Computed values

BaAuSn (space group P-6m2), (11-20) surface, 9.8 Å film; HSE (remark: doubtful: it includes the strain energy of another functional's geometry); surface energy 0.68 J m⁻²
monoclinic Ca2PbSnO6 (space group P2_1/c); SevenNet-0+D3(BJ) (machine-learned potential); Hill shear modulus 60.13 GPa; VRH Young's modulus 156.4 GPa; Poisson's ratio (Voigt–Reuss–Hill average) 0.301; vL (polycrystal) 5.790 km/s; transverse acoustic velocity vT in polycrystalline form 3.091 km/s; elastic Debye temperature θD 434.5 K
orthorhombic TiFeSi (space group Pnma), V_{Si}× defect, supercell size: 24 atoms; r²SCAN; density of states within about 0.4 eV of the Fermi energy 0.654 states/eV per atom
trigonal Ga3Al3AsSb5 (space group P3m1), Ga_{Al}× defect (site 3 of 3), supercell size: 36 atoms; r²SCAN; avg. 1NN radial relaxation around the defect (+ outward, − inward) 0.007 Å; largest displacement magnitude among host-lattice atoms 0.014 Å
Cr3Si-type Mo3Al, Fe_{Mo} defect, x_Fe = 4.17%; HSE; density of states within about 0.4 eV of the Fermi energy 0.400 states/eV per atom
monoclinic InGa2P2Sb (0 1 0) surface (space group Cm), t_film = 6.2 Å; SCAN+rVV10; valence band maximum below the vacuum level 5.31 eV
SrCl4 (space group P-1), (100) surface, 5.1 Å film; HSE; surface energy 0.11 J m⁻²
rhombohedral Sc4AgZn2Al (space group R-3m), V_{Zn}× defect, supercell size: 32 atoms; vdW-DF3-opt2; density of states within about 0.4 eV of the Fermi energy 0.894 states/eV per atom
rhombohedral Cu2NbVO6 (space group R3); PET-OMat-S+D3(BJ) (machine-learned potential); mean atomic volume 10.7 Å³ per atom
Ni2InSn3 (space group P42/mcm); r2SCAN+rVV10; density of states within about 0.4 eV of the Fermi energy 0.331 states/eV per atom
hexagonal Y6RuSb2 (space group P-62m), V_{Y}× defect (11-fold site), 27-atom supercell, elemental reference states; vdW-DF (remark: doubtful: it includes the strain energy of another functional's geometry); formation energy 1.44 eV
tetragonal BaMg2AuZn (space group I4mm), Ba_{Mg}× defect, supercell size: 25 atoms; HISS; density of states within about 0.4 eV of the Fermi energy 0.547 states/eV per atom
monoclinic CdHg6SeTe4S2 (space group Cm); r²SCAN; calculated energy band gap 0.00 eV
orthorhombic MgVO3 (space group Cmcm); N12-SX; calculated energy band gap 3.91 eV
YCuSnS3 (space group Ama2), Hg substituting for Cu, 1 in 6; r²SCAN; calculated largest spacing between adjacent energy levels near the Fermi level 0.313 eV; calculated energy of the lowest unoccupied state relative to the highest occupied state 0.000 eV
tetragonal Ag2CuSbTe4 (1 0 0) surface (space group I-42m), t_film = 15.5 Å; optPBE-vdW; calculated energy band gap 0.00 eV
hexagonal tantalum diboride; optB88-vdW; density of states within about 0.4 eV of the Fermi energy 0.326 states/eV per atom
tetragonal Ir3Rh (space group P4/mmm), Cu_{Ir} defect (next to 12 Ir), site fraction 1/24; r²SCAN; unit cell dimension a 2.706 Å; unit-cell parameter c 7.658 Å; average of the 12 shortest interatomic distances from the doping site 2.701 Å; relative change in mean atomic volume -0.486 %
Ti2V2C3 (space group C2/m), (001) surface, 14.8 Å film; PET-OMat-S (machine-learned potential); surface energy 2.15 J m⁻²
monoclinic Cu2Ge3O8 (1 0 0) surface (space group C2/m), t_film = 9.6 Å; HSE (remark: not the ground state); valence band maximum below the vacuum level 7.49 eV
trigonal BaSrPt (11-20) surface (space group P3m1), t_film = 4.4 Å; r²SCAN; conduction band minimum below the vacuum level 2.31 eV
Sc2Ir3Rh3B4 (space group P2/m); HSE; density of states within about 0.4 eV of the Fermi energy 0.240 states/eV per atom
trigonal Mo2V2S3Te5 (space group P3m1), Te_{S}× defect (site 3 of 3), supercell size: 36 atoms; PBEsol+DMFT; largest paramagnetic-state d-shell local moment at long times 0.819 Bohr magnetons; max. d-shell μ_inst 2.044 Bohr magnetons
tetragonal Ta5Rh4Pt (1 1 0) surface (space group P4/mmm), t_film = 4.0 Å; DFT-LDA; work function 4.10 eV